Computed values

r2SCAN+rVV10 predicts that an I atom (bonded to Si) of intact adsorbed SiH2I2 on hydroxyl-covered wurtzite-type ZnO(0001) bearing 5.6 bridge-bonded OH groups per square nanometer (adsorption density 0.92 nm⁻²) (remark: the slab has an unscreened polarization field; at best metastable, as a reacted form is lower; a bond of the surface opens) has an I-Si bond distance of 2.57 Å and a vertical distance above the highest heavy atom of the adsorbate-free surface of 1.4 Å.